DFT results

Crystal; System; Functional; Remark; Result
amorphous mixed oxide of indium, gallium and zinc in the atomic proportions 3:1:2; "O atom (bonded to 3 In and 1 Zn; 3.83 Å from the defect) at interstitial H (charge -1; as H on metal; nearest metals Ga at 1.7 Å, In at 1.9 Å, Zn at 2.2 Å, Ga at 3.0 Å and In at 3.4 Å)"; r2SCAN meta-GGA; "such values missed their lab check; a learned potential made the glass; the structure isn't a minimum in HSE06; usually not the lowest form at this charge"; "¹⁷O quadrupole coupling constant (C_Q) 2.01 MHz; EFG asymmetry parameter η 0.86"
low-density amorphous InGaZnO₄ (5.53 g/cm³); O atom (bonded to 1 In and 3 Zn at 1.90 to 2.20 Å), pristine structure from quench run 5; LAK on r2SCAN geometries; "such values missed their lab check; a learned potential made the glass"; ¹⁷O quadrupole coupling constant (C_Q) 2.60 MHz
amorphous mixed oxide of indium, gallium and zinc in the atomic proportions 2:1:1; O atom (bonded to 1 In, 1 Ga and 1 Zn at 1.82 to 2.09 Å), pristine structure from quench run 1; r2SCAN meta-GGA; "such values missed their lab check; a learned potential made the glass"; "¹⁷O quadrupole coupling constant (C_Q) 5.57 MHz; EFG asymmetry parameter η 0.04"
amorphous indium-gallium oxide (1:5 In:Ga); "O atom (bonded to 3 Ga; 2.60 Å from the defect) at an O vacancy holding one H (charge +1; as H on metal; the missing O was bonded to 3 Ga; nearest metals Ga at 1.8 Å, Ga at 2.2 Å, Ga at 2.3 Å, Ga at 2.8 Å and Ga at 3.4 Å)"; HSE06 on r2SCAN geometries; "such values missed their lab check; a learned potential made the glass"; ¹⁷O quadrupole coupling constant (C_Q) 3.95 MHz
amorphous mixed oxide of indium, gallium and zinc in the atomic proportions 5:1:3; O atom (bonded to 3 In and 1 Zn at 1.96 to 2.20 Å), pristine structure from quench run 1; r2SCAN with semicore states; "such values missed their lab check; a learned potential made the glass"; ¹⁷O quadrupole coupling constant (C_Q) 1.28 MHz
amorphous mixed oxide of indium, gallium and zinc in the atomic proportions 1:1:4; O atom (bonded to 2 In and 2 Zn at 1.99 to 2.17 Å), pristine structure from quench run 4; r2SCAN meta-GGA; "such values missed their lab check; a learned potential made the glass"; "¹⁷O quadrupole coupling constant (C_Q) 2.37 MHz; EFG asymmetry parameter η 0.38"
amorphous mixed oxide of indium, gallium and zinc in the atomic proportions 1:3:2; "O atom (bonded to 2 In and 1 Ga; 3.83 Å from the defect) at an O vacancy holding one H (charge +1; as H on metal; the missing O was bonded to 1 In, 1 Ga and 1 Zn; nearest metals Zn at 1.8 Å, In at 2.2 Å, Ga at 2.7 Å, Zn at 3.3 Å and Zn at 3.7 Å)"; r2SCAN meta-GGA; "such values missed their lab check; a learned potential made the glass"; "¹⁷O quadrupole coupling constant (C_Q) 3.83 MHz; EFG asymmetry parameter η 0.46"
amorphous In-Ga-Zn oxide (In:Ga:Zn = 2:1:2); O atom (bonded to 2 In and 2 Zn at 1.99 to 2.22 Å), defect-free, quenched sample 3; r2SCAN with semicore states; "such values missed their lab check; a learned potential made the glass"; ¹⁷O quadrupole coupling constant (C_Q) 3.54 MHz
amorphous indium-gallium oxide (3:1 In:Ga); O atom (bonded to 2 In and 1 Ga at 1.93 to 2.10 Å), pristine structure from quench run 2; HSE06 on r2SCAN geometries; "such values missed their lab check; a learned potential made the glass"; ¹⁷O quadrupole coupling constant (C_Q) 2.90 MHz
amorphous In-Zn oxide (In:Zn = 2:1); O atom (bonded to 4 In at 2.15 to 2.19 Å), defect-free, quenched sample 2; LAK on r2SCAN geometries; "such values missed their lab check; a learned potential made the glass"; ¹⁷O quadrupole coupling constant (C_Q) 1.83 MHz
amorphous indium-gallium oxide (1:2 In:Ga); "O atom (bonded to 3 Ga; 3.19 Å from the defect) at an O vacancy holding one H (charge -1; as H on metal; the missing O was bonded to 2 In and 2 Ga; nearest metals Ga at 1.9 Å, Ga at 2.4 Å, In at 2.5 Å, In at 2.6 Å and In at 2.7 Å)"; LAK on r2SCAN geometries; "such values missed their lab check; a learned potential made the glass; metals trap two of the electrons, and in HSE06 such forms are almost never as stable as charge +1; the sign means little, as η is near 1"; ¹⁷O quadrupole coupling constant (C_Q) -4.55 MHz
amorphous indium-gallium oxide (2:1 In:Ga); "O atom (bonded to 3 In and 1 Ga; 2.58 Å from the defect) at an O vacancy holding two H (charge 0; as two H on metals; the missing O was bonded to 3 In and 1 Ga; nearest metals Ga at 1.9 Å, In at 2.2 Å, In at 2.3 Å, In at 2.5 Å and In at 3.4 Å)"; r2SCAN meta-GGA; "such values missed their lab check; a learned potential made the glass"; "¹⁷O quadrupole coupling constant (C_Q) -2.96 MHz; EFG asymmetry parameter η 0.47"
amorphous mixed oxide of indium, gallium and zinc in the atomic proportions 3:1:1; O atom (bonded to 2 In, 1 Ga and 1 Zn at 1.91 to 2.32 Å), pristine structure from quench run 1; HSE06 on r2SCAN geometries; "such values missed their lab check; a learned potential made the glass"; ¹⁷O quadrupole coupling constant (C_Q) 2.79 MHz
amorphous In-Ga-Zn oxide (In:Ga:Zn = 1:1:2); O atom (bonded to 2 In and 2 Zn at 2.00 to 2.26 Å), defect-free, quenched sample 4; LAK on r2SCAN geometries; "such values missed their lab check; a learned potential made the glass"; ¹⁷O quadrupole coupling constant (C_Q) 3.93 MHz
amorphous gallium-zinc oxide (1:5 Ga:Zn); "O atom (bonded to 4 Zn; 3.16 Å from the defect) at interstitial H (charge +1; as a hydroxyl; nearest metals Zn at 2.3 Å, Zn at 2.4 Å, Zn at 2.5 Å, Zn at 2.7 Å and Zn at 2.7 Å)"; LAK on r2SCAN geometries; "such values missed their lab check; a learned potential made the glass; includes a lasting rearrangement of the glass"; ¹⁷O quadrupole coupling constant (C_Q) 2.02 MHz
amorphous Ga-Zn oxide (Ga:Zn = 1:2); O atom (bonded to 1 Ga and 2 Zn at 1.80 to 1.93 Å), defect-free, quenched sample 1; r2SCAN meta-GGA; "such values missed their lab check; a learned potential made the glass"; "¹⁷O quadrupole coupling constant (C_Q) 5.16 MHz; EFG asymmetry parameter η 0.36"